DFT results

- low-density amorphous InGaZnO4 (5.53 g/cm³), H atom (neighbours Zn at 1.62 Å (which has 3 O), Zn at 1.69 Å (3 O); nearest O at 2.75 and 2.84 Å) at an O vacancy holding one H (charge 0; as H on metal; the missing O was bonded to 1 In and 2 Zn; nearest metals Zn at 1.3 Å, Zn at 2.1 Å, In at 2.1 Å, Ga at 3.1 Å and Zn at 3.7 Å): r²SCAN (remark: a learned potential made the glass; it may ionize in a larger cell; this form is never the stable one in HSE06) integrated s spin density within the atom's PAW sphere 0.025 electrons